Simulation summary

With r2SCAN+rVV10 with HSE06 band edges, we obtain for cubic LaN(100) grown on rhombohedral RbLaO2(0001), coincidence cell 2 a VBO (film − the substrate) of -0.305 eV and a CBO (film − the substrate) of -4.41 eV. With r2SCAN+rVV10 with HSE06 band edges, we obtain for cubic BaO(100) grown on cubic LaN(100) a VBO (film − the substrate) of -1.97 eV and a CBO (film − the substrate) of 0.615 eV. Calculations on cubic GaP(111)B grown on trigonal HfSe2(0001) with r2SCAN+rVV10 with HSE06 band edges yield a VBO (film − the substrate) of 0.630 eV and a CBO (film − the substrate) of 1.84 eV. Calculations on orthorhombic RuGa2(001) grown on C54 RuAl2(001) with r2SCAN+rVV10 with HSE06 band edges yield a VBO (film − the substrate) of 0.0776 eV and a CBO (film − the substrate) of 0.0731 eV. With r2SCAN+rVV10 with HSE06 band edges, we obtain for P4/nmm LaOF(100) on F-43m InP(110) a VBO (film − the substrate) of -2.61 eV and a CBO (film − the substrate) of 2.40 eV. With r2SCAN+rVV10 with HSE06 band edges, we obtain for P63mc GaN(10-10) on R-3c NaNO3(10-14), fit 2 a VBO (film − the substrate) of 2.38 eV and a CBO (film − the substrate) of 0.451 eV. With r2SCAN+rVV10 with HSE06 band edges, we obtain for cubic SrCl2(111) grown on rhombohedral Al2O3(0001) a VBO (film − the substrate) of -1.19 eV and a CBO (film − the substrate) of -2.74 eV. With r2SCAN+rVV10 with HSE06 band edges, we obtain for rhombohedral GeSb2Te4(0001) grown on tetragonal Zr3GeO8(001) a VBO (film − the substrate) of 3.95 eV and a CBO (film − the substrate) of -1.54 eV. With r2SCAN+rVV10 with HSE06 band edges, we obtain for tetragonal CsAuCl3(001) grown on cubic KHgF3(100) a VBO (film − the substrate) of 0.886 eV and a CBO (film − the substrate) of -0.442 eV. Calculations on cubic MgS(100) grown on tetragonal PbTiO3(100) with r2SCAN+rVV10 with HSE06 band edges yield a VBO (film − the substrate) of 0.672 eV and a CBO (film − the substrate) of 1.65 eV. With r2SCAN+rVV10 with HSE06 band edges, we obtain for NaCl-type KI(110) grown on rhombohedral RbDyO2(10-14), coincidence cell 2 (remark: 4f levels left out) a VBO (film − the substrate) of -0.621 eV and a CBO (film − the substrate) of -0.947 eV. With r2SCAN+rVV10 with HSE06 band edges, we obtain for SiO2(101) (I-42d) grown on cubic C(111) a VBO (film − the substrate) of -3.18 eV and a CBO (film − the substrate) of -0.653 eV. Calculations on trigonal SrMg2As2(0001) grown on trigonal La2O3(0001) with r2SCAN+rVV10 with HSE06 band edges yield a VBO (film − the substrate) of 2.53 eV and a CBO (film − the substrate) of -0.885 eV. Calculations on tetragonal MgF2(110) grown on cubic BeSe(110) with r2SCAN+rVV10 with HSE06 band edges yield a VBO (film − the substrate) of -5.58 eV and a CBO (film − the substrate) of 0.711 eV. With r2SCAN+rVV10 with HSE06 band edges, we obtain for Fm-3m NaF(100) on I-42d AgGaS2(110) a VBO (film − the substrate) of -3.48 eV and a CBO (film − the substrate) of 3.09 eV. Calculations on F-43m AlSb(110) on P63/mmc SrCuAs(10-10) with r2SCAN+rVV10 with HSE06 band edges yield a VBO (film − the substrate) of -1.07 eV and a CBO (film − the substrate) of -0.0377 eV. With r2SCAN+rVV10 with HSE06 band edges, we obtain for chalcopyrite CuAlTe2(110) grown on tetragonal AgInSe2(110) a VBO (film − the substrate) of 0.483 eV and a CBO (film − the substrate) of 1.71 eV. With r2SCAN+rVV10 with HSE06 band edges, we obtain for cubic NaBr(110) grown on orthorhombic CaZrO3(001) a VBO (film − the substrate) of -0.465 eV and a CBO (film − the substrate) of -0.760 eV. Calculations on Pm-3m BaSnO3(110) on Pm-3m UO3(110), fit 2 with r2SCAN+rVV10 with HSE06 band edges yield a VBO (film − the substrate) of -0.466 eV and a CBO (film − the substrate) of -0.220 eV. Calculations on cubic SrS(100) grown on cubic GaSb(100) with r2SCAN+rVV10 with HSE06 band edges yield a VBO (film − the substrate) of -2.58 eV and a CBO (film − the substrate) of 0.221 eV. Calculations on cubic CaO(100) grown on rhombohedral RbTmO2(0001) with r2SCAN+rVV10 with HSE06 band edges (remark: 4f levels left out) yield a VBO (film − the substrate) of -3.01 eV and a CBO (film − the substrate) of -2.82 eV. With r2SCAN+rVV10 with HSE06 band edges, we obtain for Fm-3m CdO(100) on Pbam Ca2SnO4(010), fit 2 a VBO (film − the substrate) of 0.688 eV and a CBO (film − the substrate) of -2.91 eV. Calculations on orthorhombic ScAlN2(010) [wurtzite (10-10)] grown on rhombohedral InSe(0001) with r2SCAN+rVV10 with HSE06 band edges yield a VBO (film − the substrate) of 0.384 eV and a CBO (film − the substrate) of 3.47 eV. With r2SCAN+rVV10 with HSE06 band edges, we obtain for B1 LiF(100) grown on monoclinic Al2O3(100) a VBO (film − the substrate) of -2.77 eV and a CBO (film − the substrate) of 2.44 eV. Calculations on trigonal MgCl2(0001) grown on cubic Cs2TeCl6(111) with r2SCAN+rVV10 with HSE06 band edges yield a VBO (film − the substrate) of -2.45 eV and a CBO (film − the substrate) of 1.37 eV. With r2SCAN+rVV10 with HSE06 band edges, we obtain for cubic Na2S(111) grown on orthorhombic SnS(100) a VBO (film − the substrate) of -0.883 eV and a CBO (film − the substrate) of 1.47 eV. With r2SCAN+rVV10 with HSE06 band edges, we obtain for tetragonal CdSiAs2(110) grown on PbFCl-type LaSF(001) a VBO (film − the substrate) of 2.10 eV and a CBO (film − the substrate) of 1.20 eV. With r2SCAN+rVV10 with HSE06 band edges, we obtain for hexagonal MoSe2(0001) grown on tetragonal TlInSe2(110) a VBO (film − the substrate) of -0.714 eV and a CBO (film − the substrate) of -0.261 eV. With r2SCAN+rVV10 with HSE06 band edges, we obtain for cubic LiBr(100) grown on monoclinic Li3TaO4(001) a VBO (film − the substrate) of 1.18 eV and a CBO (film − the substrate) of 1.16 eV. Calculations on rhombohedral Sb2Te3(0001) grown on rhombohedral ZnPtF6(01-12) with r2SCAN+rVV10 with HSE06 band edges yield a VBO (film − the substrate) of 3.61 eV and a CBO (film − the substrate) of -0.443 eV. With r2SCAN+rVV10 with HSE06 band edges, we obtain for cubic Rb2O(110) grown on tetragonal Sr4As2O(001), coincidence cell 3 a VBO (film − the substrate) of -1.17 eV and a CBO (film − the substrate) of -0.171 eV. Calculations on tetragonal ZnF2(101) grown on hexagonal WS2(0001) with r2SCAN+rVV10 with HSE06 band edges yield a VBO (film − the substrate) of -3.93 eV and a CBO (film − the substrate) of 0.717 eV.